Calculated properties

[RPBE ΔSCF on r²SCAN+rVV10 geometries] bare RuAl(110) surface, surface Ru atom (bonded to 6 Al and 4 Ru, and to C and Ga of the adsorbate; 0.2 Å above the adsorbate-free surface's top heavy atom) beside reacted GaMe3 (split into CH3Ga (on Ru), CH3 (on Ru) and CH3 (on Al and Ru)), coverage 1.00 per nm² (remark: its lab check passed, but had no case like this; other products may be lower): Ru 3d5/2 CLS relative to the substrate component = 0.30 eV